BaNb2O3(PO4)2 (R-3c)
functional: r²SCAN shifted to the HSE06 gap
refractive index at 589 nm (across c): 1.97
refractive index at 589 nm (along c): 1.96

BiNa2Cs4As (P-6m2)
functional: r²SCAN+rVV10 shifted to the HSE06 gap
refractive index at 589 nm (across c): 2.93
refractive index at 589 nm (along c): 3.27

AlSiPo (R-3m)
functional: r²SCAN shifted to the HSE06 gap with spin–orbit coupling
refractive index at 589 nm (across c): 3.89
refractive index at 589 nm (along c): 3.54

NbAg3Te2Se2 (Cmm2)
functional: r²SCAN+rVV10 shifted to the HSE06 gap
refractive index at 589 nm (along a): 3.31
refractive index at 589 nm (along b): 3.07
refractive index at 589 nm (along c): 3.10

CuN4S4Cl2 (Pnma)
functional: r²SCAN+rVV10 shifted to the HSE06 gap
refractive index at 589 nm (along a): 2.11
refractive index at 589 nm (along b): 2.48
refractive index at 589 nm (along c): 2.21

Ca6AsP2N (P2_1/c)
functional: r²SCAN shifted to the HSE06 gap
refractive index at 589 nm (at 3° from c): 3.17
refractive index at 589 nm (nearly perpendicular to the bc plane): 3.26
refractive index at 589 nm (along b): 3.41

DyTb2K3Se6 (C2/m)
functional: r²SCAN+rVV10 shifted to the HSE06 gap
refractive index at 589 nm (perpendicular to the ab plane): 2.31
refractive index at 589 nm (along a): 2.48
refractive index at 589 nm (along b): 2.48

AgRhSe2 (R-3m)
functional: r²SCAN shifted to the HSE06 gap
refractive index at 589 nm (across c): 4.45
refractive index at 589 nm (along c): 4.48

C16H13BrO (P-1)
functional: r²SCAN+rVV10 shifted to the HSE06 gap
refractive index at 589 nm (at 8° from b): 1.61
refractive index at 589 nm (at 5° from a): 1.94
refractive index at 589 nm (nearly perpendicular to the ab plane): 2.31

C8H5ClN2O6 (P-1)
functional: r²SCAN+rVV10 shifted to the HSE06 gap
refractive index at 589 nm (at 46° from c): 1.62
refractive index at 589 nm (at 53° from c): 1.90
refractive index at 589 nm (at 39° from a): 2.00

La3ONTe2 (Pnma)
functional: r²SCAN+rVV10 shifted to the HSE06 gap
refractive index at 589 nm (along a): 2.93
refractive index at 589 nm (along b): 3.27
refractive index at 589 nm (along c): 2.88

ZnO2Cl2 (P-1)
functional: r²SCAN+rVV10 shifted to the HSE06 gap
refractive index at 589 nm (at 41° from c): 1.65
refractive index at 589 nm (at 18° from a): 1.67
refractive index at 589 nm (at 50° from c): 1.76

K2Mn(CO3)2 (R-3m)
functional: r²SCAN+U shifted to the HSE06 gap
refractive index at 589 nm (across c): 1.71
refractive index at 589 nm (along c): 1.54

MgSrBaSbAs (Cmc2_1)
functional: r²SCAN+rVV10 shifted to the HSE06 gap
refractive index at 589 nm (along a): 3.66
refractive index at 589 nm (along b): 3.44
refractive index at 589 nm (along c): 3.67

LaCoB5O10 (P21/c)
functional: r²SCAN+U shifted to the HSE06 gap
refractive index at 589 nm (at 12° from a): 1.76
refractive index at 589 nm (along b): 1.78
refractive index at 589 nm (at 53° from c): 1.80

ZrCu2Sr2S5 (C2/m)
functional: r²SCAN shifted to the HSE06 gap
refractive index at 589 nm (at 13° from a): 2.63
refractive index at 589 nm (along b): 2.93
refractive index at 589 nm (at 13° from c): 3.19

InPtFeO6 (P4_2nm)
functional: r²SCAN+U shifted to the HSE06 gap
refractive index at 589 nm (across c): 1.99
refractive index at 589 nm (along c): 2.07

C12H18Cl2N2PdS (P-1)
functional: r²SCAN+rVV10 shifted to the HSE06 gap
refractive index at 589 nm (at 39° from c): 1.76
refractive index at 589 nm (at 43° from a): 1.86
refractive index at 589 nm (at 41° from b): 1.92

Mn3In2Sb3O14 (C2/m)
functional: r²SCAN+U shifted to the HSE06 gap
refractive index at 589 nm (at 14° from c): 2.01
refractive index at 589 nm (at 20° from a): 2.07
refractive index at 589 nm (along b): 2.08

SrAu2SiSe4 (I222)
functional: r²SCAN+rVV10 shifted to the HSE06 gap
refractive index at 589 nm (along a): 3.04
refractive index at 589 nm (along b): 2.74
refractive index at 589 nm (along c): 2.99

C17H17N3O4 (P1)
functional: r²SCAN+rVV10 shifted to the HSE06 gap
refractive index at 589 nm (at 8° from b): 1.55
refractive index at 589 nm (at 38° from a): 1.94
refractive index at 589 nm (at 55° from a): 2.08

Rb2PbC2O6 (R-3m)
functional: r²SCAN shifted to the HSE06 gap with spin–orbit coupling
refractive index at 589 nm (across c): 1.83
refractive index at 589 nm (along c): 1.65

LiIO3 (P42/n)
functional: r²SCAN shifted to the HSE06 gap
refractive index at 589 nm (across c): 1.86
refractive index at 589 nm (along c): 1.94
lab value: LiIO3 (P63): refractive index = 1.86 (single crystal, at 1064 nm, in the basal plane, 293 K), refractive index = 1.8113 (single crystal, at 354.7 nm, along c)

Bi2TbO4Br (P4/mmm)
functional: r²SCAN shifted to the HSE06 gap
refractive index at 589 nm (across c): 2.40
refractive index at 589 nm (along c): 2.30